First-principles data

[PBEsol+DMFT] Al3Mo2Cu (space group P4/mmm), +1% biaxial strain in the (001) plane: max. long-lived d moment (PM state) = 0.088 Bohr magnetons, largest instantaneous d-shell moment m_inst = 1.736 Bohr magnetons, quasiparticle mass enhancement factor m*/mb = 1.067
[PBEsol+DMFT] Cl₆CuNi (space group R3̄, No. 148): max. long-lived d moment (PM state) = 0.105 Bohr magnetons, largest instantaneous d-shell moment m_inst = 1.256 Bohr magnetons, quasiparticle mass enhancement factor m*/mb = 1.035
[PBEsol+DMFT] CaCo₄Ge₄La (space group P4/mmm, No. 123): max. long-lived d moment (PM state) = 0.188 Bohr magnetons, largest instantaneous d-shell moment m_inst = 1.410 Bohr magnetons, quasiparticle mass enhancement factor m*/mb = 1.287
[PBEsol+DMFT] Fe4Ni5 (space group I4/m): max. long-lived d moment (PM state) = 1.938 Bohr magnetons, largest instantaneous d-shell moment m_inst = 2.425 Bohr magnetons